Computed values

| Crystal | Symmetry | Case | Functional | Strain energy [meV per atom] | Half-trace of the in-plane stress tensor (compression negative) [GPa] |
|---|---|---|---|---|---|
| SiSe2 | I-42d | +1.2% biaxial strain in the (001) plane | DFT (r2SCAN) | 0.451 | 0.255 |
| SiSn | P63mc | +2% biaxial strain in the (0001) plane | GFN1-xTB (tight binding) | 7.229 | 2.175 |